DFT results

* the gas-phase dissociative ionization e⁻ + SiH3F → SiH3 + F⁺ + 2 e⁻: ωB97M-V//ωB97X-D3(BJ) (remark: not checked against measurements) minimum energy thermochemically required for the reaction at 0 K 23.88 eV
* the gas-phase ion-pair formation e⁻ + MoO2Br2 → MoOBr2⁺ + O⁻ + e⁻: B2GP-PLYP-D3(BJ)//ωB97X-D3(BJ) (remark: not checked against measurements) minimum energy thermochemically required for the reaction at 0 K 13.75 eV
* the gas-phase dissociative electron attachment e⁻ + SeMe(vinyl) → SeMe⁻ + C2H3: CCSD(T)//ωB97X-D3(BJ) (remark: not checked against measurements) minimum energy thermochemically required for the reaction at 0 K 1.39 eV
* the gas-phase dissociative electron attachment e⁻ + B2Br4 → BBr2⁻ + BBr2, parent molecule: diboron tetrabromide: PBE0-D3(BJ)//ωB97X-D3(BJ) (remark: not checked against measurements) minimum energy thermochemically required for the reaction at 0 K 2.76 eV
* electron-induced heterolytic cleavage TaBr₅ → TaBr₄⁺ + Br⁻ in the gas phase: PBE0-D3(BJ)//ωB97X-D3(BJ) (remark: not checked against measurements) minimum energy thermochemically required for the reaction at 0 K 6.50 eV
* gas-phase dissociative ionization e⁻ + AlH3(NCMe) → AlH3 + MeCN⁺ + 2 e⁻, NCMe: acetonitrile: ωB97M-V//ωB97X-D3(BJ) (remark: not checked against measurements) minimum energy thermochemically required for the reaction at 0 K 12.72 eV
* the gas-phase ion-pair formation e⁻ + NiCl2(PH3) → NiCl(PH3)⁺ + Cl⁻ + e⁻: ωB97M-V//ωB97X-D3(BJ) (remark: not checked against measurements) minimum energy thermochemically required for the reaction at 0 K 7.61 eV
* gas-phase ion-pair formation e⁻ + ScCl3(OMe2) → ScCl2(OMe2)⁺ + Cl⁻ + e⁻: ωB97M-V//ωB97X-D3(BJ) (remark: not checked against measurements) minimum energy thermochemically required for the reaction at 0 K 7.64 eV